First-principles data

Compound  Space group  System  Method  Remark  Result
tetragonal SnCa$_{2}$Ge$_{2}$  P4/mbm  (201) surface plane, Ge-terminated, with Ca beneath  r2SCAN  -  tensile surface stress averaged over directions 0.7 N/m
SrTaF7  P21/m  -  r2SCAN with HSE06 band edges  only lower bounds  n type limit below conduction band 0.43 eV
orthorhombic HfCa$_{2}$S$_{4}$  Cmmm  (110) surface plane, terminated by a half-occupied layer of Ca, with S beneath  r2SCAN  -  outer atoms move out from slab middle (Ca) -0.40 Å
wadeite (ZrK$_{2}$Si$_{3}$O$_{9}$)  -  V$_{K}$  r2SCAN with HSE06 band edges  further charges may be stable  transition level above valence band (0/-1) 1.52 eV; transition level below conduction band (0/-1) 5.16 eV
monoclinic MgAg$_{2}$SiSe$_{3}$S  Cm  N$_{Se}$, Wyckoff position 4b at (0.11, 0.23, 0.71)  r2SCAN with HSE06 band edges  -  unpaired electrons (charge 0) 1; unpaired electrons (charge -1) 0.00
Ba2La3Si3O12F  P63/m  (11-21) surface, ending in F (out of LaOF) over half a plane of Ba2La4, O, O, 2 O, O, LaO (out of LaOF) and SiO2, from the bulk band edges  HSE06  -  electron affinity -0.6 eV
Ru$_{0.25}$Co$_{0.75}$  P6$_{3}$/mmc  randomly mixed alloy  r2SCAN  -  mixing energy 127.5 meV/atom; interaction parameter 0.680 eV per shared site; net spin moment 1.42 μB/atom; density 9.99 g/cm³; volume above Vegard's law 2.2 %
Sr3(BO3)P  P63/mmc  C on P's site, in the growth that favours it most  r2SCAN with HSE06 band edges  -  formation energy with Fermi level in mid gap 3.71 eV